Compound & Space group & System & Method & Remark & Result & measured \\
\hline
Sn3 Y5 & P6_3/mcm, No. 193 & - & r2SCAN & - & mass density 5.807 g cm⁻³; average nearest-neighbour interatomic distance 3.113 Å; cell parameter a 8.955 Å; cell length c 6.593 Å; average nearest-neighbor distance at the 11-coordinate Sn site 3.366 Å & a = 8.902, c = 6.536 Å (precipitate in Ti alloy) \\
Al5 As1 Ga1 P5 & Pmm2, No. 25 & - & LDA & - & directionally averaged hole effective mass (harmonic mean) 0.316 m_0 & - \\
Pd2 Ta5 & I4/mmm, No. 139 & - & PBEsol & - & average volume per atom 16.8 A^3/atom & - \\
Cr1 Mn1 Ti2 Zr2 & Cmcm, No. 63 & - & r2SCAN & - & calculated energy gap 0.00 eV & - \\
Ir1 Pt2 Ru3 Sn3 Ti3 & Imm2, No. 44 & +1.5% [100] uniaxial strain & PBEsol & - & average volume per atom 15.6 A^3/atom & - \\
Mn2Fe5Co & P3m1 & - & SevenNet-l3i5 (machine-learned potential) & - & frequency of the lowest Γ-point optical mode (negative values denote imaginary frequencies) 60.08 cm-1 & - \\
F6 Hg1 Ni1 & R-3, No. 148 & - & PBEsol & doubtful & average high-frequency dielectric constant 5.696; n∞ (orientational average) 2.387 & - \\
Mn1 Pd6 Ti1 & P4/mmm, No. 123 & - & PBEsol & - & second-order elastic constant C44 114.0 GPa; ν (Hill average) 0.317; polycrystalline P-wave velocity 5.294 km/s; S-wave velocity of the polycrystalline material 2.739 km/s; elastic Debye temperature θD 375.3 K & - \\